Computed values

Within DFT-PBE, rhombohedral Li16TaNbP8O (R3) (+1.5% equibiaxial strain in (0001), other strain components zero) is found to have a calculated direct band gap of 1.899 eV. IrP2 (P21/c) was studied in HSE06@PBE, where its calculated direct band gap equals 2.200 eV.